Task: estimate the HSE06 result for In substituting for Ti in rhombohedral BaTiO3 (R3m) (1 in 7) (remark: doubtful).
Answer: M$_{tot}$ per cell 0.999 μ_B